DFT results

At the PBEsol level, a neutral Te vacancy in Zn₅S₃Te₂ (space group C2) (relative to the pure elements, supercell of 40 atoms) shows a defect formation energy of 2.9 eV.